Calculated properties

Q: What does DFT (PBEsol) give for SrYAuSe₃ (P2₁/m, No. 11) (remark: doubtful: the gap is so narrow that the bands may be inverted)?
A: The mh* (harmonic average over directions) is 0.285 m0.

Q: What does DFT (PBEsol) give for a (110)-oriented CdZnTe₂ surface (Pmc2₁, No. 26) (3.8 Å slab)?
A: The computed band-gap energy is 1.96 eV.

Q: What does HSE06 hybrid DFT give for Ba₄As₂ClI (P2/m, No. 10)?
A: The computed widest gap in the density of states around EF is 1.742 eV and the computed E_gap (HOMO-LUMO) is 1.742 eV.

Task: estimate the HSE06 hybrid DFT result for a (001)-oriented TaPt₂ surface (Immm, No. 71) (12.7 Å slab) (remark: doubtful: it includes the strain energy of another functional's geometry).
Answer: surface formation energy 2.52 J/m²

Q: What does HISS give for Br(Se) (next to 1 Ag and 3 Cr) in Cr₄AgZnSe₈ (I4̄m2, No. 119) (site fraction 1/16)?
A: The net spin magnetisation per cell is 23.09 Bohr magnetons and the maximum site-projected spin moment is 3.195 Bohr magnetons.

Q: What does MACE-MPA-0 (machine-learned potential) give for a neutral B interstitial in TaNiP (Pnma) (24-atom cell, from the pure elements)?
A: The formation energy E_f is 2.21 eV.

Task: estimate the r2SCAN+rVV10 result for Pb(Ti) in CaTiF₅ (C2/c, No. 15) (16.7% Pb substitution).
Answer: net spin magnetisation per cell 4 Bohr magnetons

Q: What does HSE06 hybrid DFT give for K substituting for Rb in CsRbAuP (P21/m) (1 in 8)?
A: The computed widest gap in the density of states around EF is 1.397 eV and the computed E_gap (HOMO-LUMO) is 1.397 eV.

Task: estimate the HSE06 hybrid DFT result for the (100) surface of ScNb2B4 (Immm) (7.8 Å film).
Answer: mean density of states in a window of roughly ±0.2 eV centred on EF 0.363 states/eV per atom

Task: estimate the rVV10 result for neutral Nᵢ in VNCl₄ (P1̄, No. 2) (36-atom host supercell).
Answer: net spin magnetisation per cell 3 Bohr magnetons and maximum site-projected spin moment 1.530 Bohr magnetons

Task: estimate the PET-MAD-S 1.6 (machine-learned potential) result for Cu₄ZnCdGe₂Te₈ (C2, No. 5).
Answer: bulk modulus B0 50 GPa

Task: estimate the r2SCAN meta-GGA result for a (001)-oriented β-Mn-type Mo₃Al₂C surface (3.4 Å slab).
Answer: mean density of states in a window of roughly ±0.2 eV centred on EF 0.761 states/eV per atom